{"compound": "triclinic C₁₇H₁₆O₃S", "space_group": "P1̄", "method": "r²SCAN+rVV10 shifted to the HSE06 gap", "refractive index at long wavelengths": 1.81, "electronic permittivity": 3.26, "refractive index at 589 nm": 1.86, "birefringence at long wavelengths": 0.255, "birefringence at 589 nm": 0.293, "Abbe number": 20}
{"compound": "UBrClF", "space_group": "R3m", "method": "r²SCAN+rVV10 shifted to the HSE06 gap", "refractive index at long wavelengths": 1.89, "electronic permittivity": 3.58, "refractive index at 589 nm": 1.96, "birefringence at long wavelengths": 0.062, "birefringence at 589 nm": 0.098, "onset of direct absorption at 1 per μm [eV]": 2.81}
{"compound": "MgCd3Br8", "space_group": "R-3m", "method": "r²SCAN+rVV10 shifted to the HSE06 gap", "refractive index at long wavelengths": 1.95, "electronic permittivity": 3.81, "refractive index at 589 nm": 2.00, "birefringence at long wavelengths": 0.035, "birefringence at 589 nm": 0.038, "Abbe number": 28}
{"compound": "rhombohedral Ra₂SrV₂O₈", "space_group": "R3m", "method": "r²SCAN shifted to the HSE06 gap", "refractive index at long wavelengths": 1.96, "electronic permittivity": 3.82, "refractive index at 589 nm": 2.00, "birefringence at long wavelengths": 0.016, "birefringence at 589 nm": 0.018, "Abbe number": 34}
{"compound": "Li2Ti2CoIrSi2", "space_group": "P-4m2", "method": "r²SCAN shifted to the HSE06 gap", "refractive index at long wavelengths": 4.08, "electronic permittivity": 16.7, "refractive index at 589 nm": 5.52, "birefringence at long wavelengths": 0.026, "birefringence at 589 nm": 0.050, "onset of direct absorption at 1 per μm [eV]": 2.03}
{"compound": "rhombohedral Cs₃Rb₃CdBr₈", "space_group": "R3̄m", "method": "r²SCAN+rVV10 shifted to the HSE06 gap", "refractive index at long wavelengths": 1.63, "electronic permittivity": 2.64, "refractive index at 589 nm": 1.65, "birefringence at long wavelengths": 0.007, "birefringence at 589 nm": 0.007, "Abbe number": 33}
{"compound": "monoclinic BaLaBi₂Se₆", "space_group": "P2₁/c", "method": "r²SCAN+rVV10 shifted to the HSE06 gap", "refractive index at long wavelengths": 3.38, "electronic permittivity": 11.4, "refractive index at 589 nm": 4.42, "birefringence at long wavelengths": 0.508, "birefringence at 589 nm": 1.404, "onset of direct absorption at 1 per μm [eV]": 1.48}
{"compound": "monoclinic C₁₈H₁₈O₅", "space_group": "C2", "method": "r²SCAN+rVV10 shifted to the HSE06 gap", "refractive index at long wavelengths": 1.80, "electronic permittivity": 3.24, "refractive index at 589 nm": 1.87, "birefringence at long wavelengths": 0.103, "birefringence at 589 nm": 0.134, "Abbe number": 14}
{"compound": "monoclinic PbTcBr₆", "space_group": "C2/m", "method": "r²SCAN+rVV10 shifted to the HSE06 gap", "refractive index at long wavelengths": 2.23, "electronic permittivity": 4.97, "refractive index at 589 nm": 2.51, "birefringence at long wavelengths": 0.258, "birefringence at 589 nm": 0.477, "onset of direct absorption at 1 per μm [eV]": 2.37}
{"compound": "monoclinic CaSnP₄O₁₂", "space_group": "C2/c", "method": "r²SCAN shifted to the HSE06 gap", "refractive index at long wavelengths": 1.64, "electronic permittivity": 2.70, "refractive index at 589 nm": 1.67, "birefringence at long wavelengths": 0.039, "birefringence at 589 nm": 0.043, "Abbe number": 38}
{"compound": "Na3Sc2SbTe6", "space_group": "C2/m", "method": "r²SCAN+rVV10 shifted to the HSE06 gap", "refractive index at long wavelengths": 3.05, "electronic permittivity": 9.32, "refractive index at 589 nm": 3.97, "birefringence at long wavelengths": 0.385, "birefringence at 589 nm": 1.136, "onset of direct absorption at 1 per μm [eV]": 2.23}
{"compound": "Mn3FeCr8O16", "space_group": "Cm", "method": "r²SCAN+U shifted to the HSE06 gap", "refractive index at long wavelengths": 2.15, "electronic permittivity": 4.61, "refractive index at 589 nm": 2.22, "birefringence at long wavelengths": 0.017, "birefringence at 589 nm": 0.028, "Abbe number": 19}
{"compound": "rhombohedral CaSiF₆", "space_group": "R3̄", "method": "r²SCAN shifted to the HSE06 gap", "refractive index at long wavelengths": 1.36, "electronic permittivity": 1.86, "refractive index at 589 nm": 1.37, "birefringence at long wavelengths": 0.001, "birefringence at 589 nm": 0.001, "Abbe number": 130}
{"compound": "monoclinic PbSe₂", "space_group": "C2/m", "method": "r²SCAN+rVV10 shifted to the HSE06 gap", "refractive index at long wavelengths": 3.26, "electronic permittivity": 10.7, "refractive index at 589 nm": 3.68, "birefringence at long wavelengths": 0.460, "birefringence at 589 nm": 0.838, "onset of direct absorption at 1 per μm [eV]": 1.15}
{"compound": "triclinic RbAc(SO₄)₂", "space_group": "P1̄", "method": "r²SCAN shifted to the HSE06 gap", "refractive index at long wavelengths": 1.65, "electronic permittivity": 2.72, "refractive index at 589 nm": 1.66, "birefringence at long wavelengths": 0.024, "birefringence at 589 nm": 0.025, "Abbe number": 79}
{"compound": "monoclinic Zn₄MnTe₅", "space_group": "Cm", "method": "r²SCAN+rVV10 shifted to the HSE06 gap", "refractive index at long wavelengths": 2.69, "electronic permittivity": 7.26, "refractive index at 589 nm": 2.96, "birefringence at long wavelengths": 0.010, "birefringence at 589 nm": 0.017, "onset of direct absorption at 1 per μm [eV]": 2.53}
{"compound": "CuMgO2", "space_group": "Cmme", "method": "r²SCAN shifted to the HSE06 gap", "refractive index at long wavelengths": 2.47, "electronic permittivity": 6.12, "refractive index at 589 nm": 2.71, "birefringence at long wavelengths": 0.434, "birefringence at 589 nm": 0.563, "Abbe number": 7.3}
{"compound": "Mg2In2S5", "space_group": "R3m", "method": "r²SCAN+rVV10 shifted to the HSE06 gap", "refractive index at long wavelengths": 2.36, "electronic permittivity": 5.59, "refractive index at 589 nm": 2.61, "birefringence at long wavelengths": 0.048, "birefringence at 589 nm": 0.125, "onset of direct absorption at 1 per μm [eV]": 2.24}
{"compound": "orthorhombic AgMgVO₄", "space_group": "Pnma", "method": "r²SCAN shifted to the HSE06 gap", "refractive index at long wavelengths": 2.11, "electronic permittivity": 4.47, "refractive index at 589 nm": 2.19, "birefringence at long wavelengths": 0.107, "birefringence at 589 nm": 0.136, "Abbe number": 20}
{"compound": "monoclinic BaGeO₂(OH)₂", "space_group": "Cc", "method": "r²SCAN shifted to the HSE06 gap", "refractive index at long wavelengths": 1.68, "electronic permittivity": 2.83, "refractive index at 589 nm": 1.70, "birefringence at long wavelengths": 0.023, "birefringence at 589 nm": 0.024, "Abbe number": 56}
{"compound": "tetragonal FrNaCdSe₂", "space_group": "I4̄m2", "method": "r²SCAN+rVV10 shifted to the HSE06 gap", "refractive index at long wavelengths": 2.24, "electronic permittivity": 5.01, "refractive index at 589 nm": 2.48, "birefringence at long wavelengths": 0.029, "birefringence at 589 nm": 0.060, "onset of direct absorption at 1 per μm [eV]": 2.20}
{"compound": "rhombohedral CsBe₂SbBr₈", "space_group": "R3̄", "method": "r²SCAN+rVV10 shifted to the HSE06 gap", "refractive index at long wavelengths": 2.08, "electronic permittivity": 4.34, "refractive index at 589 nm": 2.20, "birefringence at long wavelengths": 0.021, "birefringence at 589 nm": 0.030, "Abbe number": 11}
{"compound": "rhombohedral SrBi₂O₄", "space_group": "R3̄m", "method": "r²SCAN+rVV10 shifted to the HSE06 gap", "refractive index at long wavelengths": 2.14, "electronic permittivity": 4.57, "refractive index at 589 nm": 2.24, "birefringence at long wavelengths": 0.130, "birefringence at 589 nm": 0.167, "Abbe number": 15}
{"compound": "orthorhombic K₂AgBi", "space_group": "Cmcm", "method": "r²SCAN+rVV10 shifted to the HSE06 gap", "refractive index at long wavelengths": 2.87, "electronic permittivity": 8.22, "refractive index at 589 nm": 4.50, "birefringence at long wavelengths": 0.638, "birefringence at 589 nm": 1.870, "onset of direct absorption at 1 per μm [eV]": 1.85}
{"compound": "triclinic C₁₈H₂₈CuN₆O₁₀", "space_group": "P1̄", "method": "r²SCAN+rVV10 shifted to the HSE06 gap", "refractive index at long wavelengths": 1.69, "electronic permittivity": 2.86, "refractive index at 589 nm": 1.75, "birefringence at long wavelengths": 0.319, "birefringence at 589 nm": 0.397, "onset of direct absorption at 1 per μm [eV]": 2.25}
{"compound": "orthorhombic C₅H₅BrClN", "space_group": "Pca2₁", "method": "r²SCAN+rVV10 shifted to the HSE06 gap", "refractive index at long wavelengths": 1.82, "electronic permittivity": 3.31, "refractive index at 589 nm": 1.87, "birefringence at long wavelengths": 0.292, "birefringence at 589 nm": 0.336, "Abbe number": 22}
{"compound": "AgScSe2", "space_group": "R3m", "method": "r²SCAN shifted to the HSE06 gap", "refractive index at long wavelengths": 2.78, "electronic permittivity": 7.75, "refractive index at 589 nm": 3.18, "birefringence at long wavelengths": 0.065, "birefringence at 589 nm": 0.036, "onset of direct absorption at 1 per μm [eV]": 2.57}
{"compound": "cubic PbZrF₆", "space_group": "Fm3̄m", "method": "r²SCAN shifted to the HSE06 gap + spin-orbit coupling", "refractive index at long wavelengths": 1.48, "electronic permittivity": 2.18, "refractive index at 589 nm": 1.49, "Abbe number": 44, "onset of direct absorption at 1 per μm [eV]": 6.29, "theoretical onset above band gap [eV]": 0.00}
{"compound": "Eu3Zn2Sb3O14", "space_group": "R-3m", "method": "r²SCAN shifted to the HSE06 gap", "refractive index at long wavelengths": 1.95, "electronic permittivity": 3.82, "refractive index at 589 nm": 2.01, "birefringence at long wavelengths": 0.001, "birefringence at 589 nm": 0.007, "Abbe number": 21}
{"compound": "triclinic ScPSe₃S", "space_group": "P1̄", "method": "r²SCAN+rVV10 shifted to the HSE06 gap", "refractive index at long wavelengths": 2.63, "electronic permittivity": 6.92, "refractive index at 589 nm": 2.90, "birefringence at long wavelengths": 0.274, "birefringence at 589 nm": 0.378, "onset of direct absorption at 1 per μm [eV]": 2.19}
{"compound": "monoclinic Sr₂FeO₄", "space_group": "P2₁/c", "method": "r²SCAN+U shifted to the HSE06 gap", "refractive index at long wavelengths": 2.01, "electronic permittivity": 4.03, "refractive index at 589 nm": 2.16, "birefringence at long wavelengths": 0.157, "birefringence at 589 nm": 0.213, "onset of direct absorption at 1 per μm [eV]": 2.45}
{"compound": "tetragonal Ra₂NiN₂", "space_group": "I4/mmm", "method": "r²SCAN shifted to the HSE06 gap", "refractive index at long wavelengths": 2.60, "electronic permittivity": 6.76, "refractive index at 589 nm": 3.33, "birefringence at long wavelengths": 0.317, "birefringence at 589 nm": 0.079, "onset of direct absorption at 1 per μm [eV]": 2.12}